{"formula": "Ni2CoMn", "sg": "Pmmm", "xc": "LDA", "remark": "not the ground state", "lattice constant a [Å]": 2.387, "lattice constant b [Å]": 3.527, "lattice constant c [Å]": 4.811, "density [g/cm³]": 9.480, "mean distance to the nearest neighbour [Å]": 2.387, "shortest distance between two atoms [Å]": 2.386}
{"formula": "LiSiTaO5", "sg": "C2/c", "xc": "SevenNet-l3i5 (machine-learned potential)", "highest zone-centre vibration of the computed cell [cm⁻¹]": 1008}
{"formula": "AlIn4P2As3(11-20) surface", "sg": "R3m", "case": "film 8.5 angstroms in thickness", "xc": "PBE", "computed smallest direct gap [eV]": 1.124}
{"formula": "Zn6S5Se", "sg": "Cm", "case": "P(S) (site 1 of 5), 1 of 10 replaced", "xc": "LDA", "computed widest gap near the Fermi level [eV]": 1.295, "computed gap between filled and empty levels [eV]": 0.000}
{"formula": "Y2Sc2AlN5", "sg": "R3m", "xc": "LDA", "remark": "doubtful: it includes the strain energy of another functional's geometry", "energy of formation [eV/atom]": -2.03}
{"formula": "InGaSSe", "sg": "Cm", "case": "sheet, 2 layers", "xc": "vdW-DF2", "remark": "doubtful", "ionization energy [eV]": 5.92}
{"formula": "germanium triphosphide(10-11) surface", "sg": "R-3m", "case": "film 15.4 angstroms in thickness", "xc": "PBEsol", "work function [eV]": 4.47}
{"formula": "NiPdGe2(100) surface", "sg": "Pmn21", "case": "film 3.5 angstroms in thickness", "xc": "PBEsol", "work function [eV]": 4.88}
{"formula": "VTa2C3(001) surface", "sg": "Immm", "case": "film 14.0 angstroms in thickness", "xc": "r2SCAN", "density of states within about 0.2 eV of the Fermi level [states/eV per atom]": 0.529}
{"formula": "aurostibite (gold diantimonide)", "case": "V(Au)⁰, 24-atom supercell", "xc": "RPBE", "density of states within about 0.4 eV of the Fermi level [states/eV per atom]": 0.470}
{"formula": "HfTiO4", "sg": "C2/m", "case": "(001) surface, 14.5 Å film", "xc": "MACE-MPA-0 (machine-learned potential)", "surface energy [J/m2]": 0.85}
{"formula": "niobium carbide(110) surface", "sg": "F-43m", "case": "film 3.4 angstroms in thickness", "xc": "PBE", "density of states within about 0.2 eV of the Fermi level [states/eV per atom]": 1.018}
{"formula": "GaS", "case": "sheet, under +1.2% of biaxial strain in its plane", "xc": "HSE03", "computed widest gap near the Fermi level [eV]": 2.797, "computed gap between filled and empty levels [eV]": 2.797}
{"formula": "PtVSi(110) surface", "sg": "F-43m", "case": "film 8.1 angstroms in thickness", "xc": "LDA", "work function [eV]": 4.52}
{"formula": "Al2PCl", "sg": "Pmn21", "xc": "SevenNet-0+D3(BJ) (machine-learned potential)", "volume [Å³/atom]": 23.6}
{"formula": "Ba2CuO2Cl", "sg": "R-3m", "case": "neutral Cu vacancy, 24-atom cell, from the pure elements", "xc": "PBEsol", "defect formation energy [eV]": 1.92}
{"formula": "InSc2Y2N5", "sg": "C2/m", "case": "Y(Sc)⁰, 30-site supercell, all Δμ = 0 relative to the elemental phases", "xc": "PBEsol", "defect formation energy [eV]": 0.42}
{"formula": "zinc blende Sn0.5Ge0.5", "case": "V(Ge)⁰, 32-atom supercell", "xc": "PBEsol", "density of states within about 0.4 eV of the Fermi level [states/eV per atom]": 0.264}
{"formula": "anatase hafnium oxide(001) surface", "sg": "I41/amd", "case": "film 5.3 angstroms in thickness", "xc": "r2SCAN", "remark": "doubtful: it includes the strain energy of another functional's geometry", "surface energy [J/m2]": 1.50}
{"formula": "PdPtGe2(010) surface", "sg": "Pmc21", "case": "film 6.2 angstroms in thickness", "xc": "PBEsol", "work function [eV]": 4.92}
{"formula": "ordered Mg0.75Cd0.25Cu2", "sg": "P-4m2", "xc": "LDA", "density of states within about 0.4 eV of the Fermi level [states/eV per atom]": 0.364}
{"formula": "ordered ZnS0.5Se0.5(11-20) surface", "sg": "P3m1", "case": "film 5.8 angstroms in thickness", "xc": "PBEsol", "ionization energy [eV]": 6.07}
{"formula": "CuInY2", "sg": "P4/mmm", "xc": "PBEsol", "density of states within about 0.4 eV of the Fermi level [states/eV per atom]": 0.863, "shear modulus (Hill average) [GPa]": 32.57, "Young's modulus (Hill average) [GPa]": 84.61, "energy of mixing from YCu and YIn in the Pm-3m structure [meV/atom]": 66.91, "Poisson's ratio (Hill average)": 0.299, "longitudinal speed of sound in a polycrystal [km/s]": 4.227}
{"formula": "ordered Zn0.75Cd0.25O", "sg": "Pm-3m", "xc": "PBEsol", "density [g/cm³]": 7.194, "mean distance to the nearest neighbour [Å]": 2.207, "lattice constant a [Å]": 4.414, "mean distance from Cd to its 6 nearest neighbours [Å]": 2.207, "mean distance from Zn to its 6 nearest neighbours [Å]": 2.207}